Computed values

hydroxyl-covered (0001) face of alpha-Al₂O₃ bearing 15.3 bridged OH groups per square nanometre, surface O atom (bonded to H and 2 Al, and to Al of the adsorbate; donating 2 H bonds to O; 0.1 Å above the adsorbate-free surface's top heavy atom) beside the adsorbed product of the step O-H* + AlMe2(OiPr) → O-AlMe(OiPr)* + CH4, coverage 0.73 per nm² by PBEsol ΔSCF on r²SCAN+rVV10 geometries (remark: its lab check passed, but had no case like this; the product may have lower forms) → O 1s binding energy (referenced to the vacuum level of the adsorbate-free surface, calibrated to one measured line) 536.18 eV, XPS chemical shift of O 1s from the substrate component 1.84 eV
gas-phase dissociative ionization e⁻ + SiH2(OiPr) → SiH2⁺ + OiPr + 2 e⁻ by ωB97M-V//ωB97X-D3(BJ) (remark: not checked against measurements) → thermodynamic threshold energy at 0 K 12.68 eV